First-principles data

With PBEsol, we obtain for the indium lithium oxide InLiO in P-42m a N(E) within ~0.4 eV of EF of 0.276 states/eV per atom. With PBE, we obtain for the niobium titanium vanadium oxide Nb2TiVO8 in Cm (under uniaxial strain of +1.5% in the [001] direction) a N(E) within ~0.4 eV of EF of 0.397 states/eV per atom, a spin polarisation near the Fermi level of 53.03 % and a max. atomic spin moment ms of 1.700 μ_B. Calculations on the cobalt nickel silicide Co3NiSi8 in Cmmm (at 16 gigapascals) with PBE yield a N(E) within ~0.4 eV of EF of 0.253 states/eV per atom. With optB86b-vdW, we obtain for jacutingaite-type HgPd2Se3 a N(E) within ~0.4 eV of EF of 0.242 states/eV per atom. With PBEsol, we obtain for the platinum lead tin silicide Pt10PbSnSi2 in Pmmm (under +1.8% shear between [100] and [010]) a N(E) within ~0.4 eV of EF of 0.219 states/eV per atom, a strain energy Es of 0.987 meV per atom and a shearing stress of 1.110 GPa. Calculations on the tantalum tungsten silicide TaW3Si8 in C2/m with PBEsol yield a N(E) within ~0.4 eV of EF of 0.211 states/eV per atom. Calculations on Au5Pd3Sn8 in P-3m1 (on the lattice of Au5Cu3Sn8) with PBEsol yield a N(E) within ~0.4 eV of EF of 0.405 states/eV per atom. Calculations on dicobalt germanide in Pnma (+2% biaxial strain in (010), no Poisson relaxation) with PBE yield a N(E) within ~0.4 eV of EF of 1.026 states/eV per atom, a spin polarisation near the Fermi level of -30.94 % and a max. atomic spin moment ms of 0.771 μ_B. With PBE, we obtain for intermetallic PdNi in P-6m2 (ferromagnetic (10-11) sheets with alternating magnetization) (remark: doubtful) a N(E) within ~0.4 eV of EF of 1.856 states/eV per atom. Calculations on the tungsten molybdenum vanadium sulfide W2MoVS8 in Pmm2 (biaxially strained by -2% in the (010) plane) with GFN1-xTB (tight binding) yield a N(E) within ~0.4 eV of EF of 0.353 states/eV per atom, a strain energy Es of 7.518 meV per atom and an average of the two in-plane principal stresses (tension taken as positive) of -3.910 GPa. Calculations on the niobium nickel silicide NbNiSi2 in Pmm2 with PBE yield a N(E) within ~0.4 eV of EF of 0.446 states/eV per atom. With LDA, we obtain for the titanium tantalum aluminum carbide Ti3Ta3Al2C4 in P3m1 (biaxially strained by -0.5% in the (10-10) plane) a N(E) within ~0.4 eV of EF of 0.317 states/eV per atom. With LDA, we obtain for AuAg2Cu2In7 in P2 (at 6 GPa) a N(E) within ~0.4 eV of EF of 0.345 states/eV per atom. Calculations on Hf2WSiO8 in P3m1 (at 4 gigapascals) with optB88-vdW yield a N(E) within ~0.4 eV of EF of 0.357 states/eV per atom. With vdW-DF-C09, we obtain for the niobium tungsten sulfide NbW3S8 in Pmm2 (+1% biaxial strain in (010), no Poisson relaxation) (remark: doubtful) a N(E) within ~0.4 eV of EF of 0.227 states/eV per atom. With vdW-DF-C09, we obtain for intermetallic Ta6PtAl in P-4m2 (lattice parameters set to Mo6PtAl values) a N(E) within ~0.4 eV of EF of 0.788 states/eV per atom. Calculations on the magnesium iron boride Mg3FeB8 in Cmmm (biaxially strained by +1.5% in the (001) plane) with PBE yield a N(E) within ~0.4 eV of EF of 0.322 states/eV per atom, a spin polarisation near the Fermi level of -6.26 %, a max. atomic spin moment ms of 1.866 μ_B, a strain energy Es of 4.310 meV per atom and an average of the two in-plane principal stresses (tension taken as positive) of 4.944 GPa. Calculations on the barium tin telluride Ba3Sn2Te7 in I4/mmm (at 2 gigapascals) with r2SCAN (remark: doubtful) yield a N(E) within ~0.4 eV of EF of 0.279 states/eV per atom. With r2SCAN, we obtain for V3Ag2S6Te in P-62m (under uniaxial strain of +2.4% in the [1-100] direction) a N(E) within ~0.4 eV of EF of 0.444 states/eV per atom, a strain energy Es of 3.997 meV per atom and a uniaxial stress σ (positive in tension) of 3.102 GPa. Calculations on Pt4S3Se5 in P3m1 (P3m1 order with 38% unlike pairs) with SCAN yield a N(E) within ~0.4 eV of EF of 0.185 states/eV per atom. Calculations on W3NbS4Te4 in Pm (+1.2% biaxial strain in the (010) plane) with optB86b-vdW yield a N(E) within ~0.4 eV of EF of 0.352 states/eV per atom. With LDA, we obtain for the hafnium titanium silicide HfTiSi2 in Pmc2_1 (+4.5% biaxial strain in (001), no Poisson relaxation) a N(E) within ~0.4 eV of EF of 0.393 states/eV per atom, a strain energy Es of 67.75 meV per atom and an average of the two in-plane principal stresses (tension taken as positive) of 14.31 GPa. With revPBE, we obtain for HfZr2CN2 in P3m1 a N(E) within ~0.4 eV of EF of 0.286 states/eV per atom. Calculations on the chromium niobium sulfide CrNb3S6 in P6_322 (spin polarization neglected) with SCAN yield a N(E) within ~0.4 eV of EF of 0.423 states/eV per atom. With PBE, we obtain for Ti8Si5Ge3 in Pm (+1% uniaxial strain along [010]) a N(E) within ~0.4 eV of EF of 0.720 states/eV per atom, a strain energy Es of 0.664 meV per atom and a uniaxial stress σ (positive in tension) of 1.395 GPa. With PBEsol+D3(BJ), we obtain for AlB2P3 in P-6m2 a N(E) within ~0.4 eV of EF of 0.241 states/eV per atom. With PBEsol, we obtain for C36 Laves phase Co2Nb a N(E) within ~0.4 eV of EF of 1.489 states/eV per atom. Calculations on HfWO4 in Pc with PBE yield a N(E) within ~0.4 eV of EF of 0.366 states/eV per atom. With r2SCAN, we obtain for the molybdenum ruthenium nitride Mo7RuN8 in P-3m1 a N(E) within ~0.4 eV of EF of 0.463 states/eV per atom. Calculations on lanthanum disilicide in P4_332 with rVV10 yield a N(E) within ~0.4 eV of EF of 0.736 states/eV per atom. Calculations on intermetallic ZrMnSn2 in Pmm2 (spin polarization neglected) with PBEsol yield a N(E) within ~0.4 eV of EF of 1.050 states/eV per atom. With WC, we obtain for Ni2Ti2GeSi in P2_1/m (+1% biaxial strain in (010), no Poisson relaxation) (remark: doubtful: the average over energy may be far from the value at the Fermi level itself, and can even change the other way) a N(E) within ~0.4 eV of EF of 0.567 states/eV per atom.